Computed values

According to DFT-PBEsol, GeSi4C [P3m1] has a DOS within ~0.2 eV of E_F of 0.067 states/eV per atom.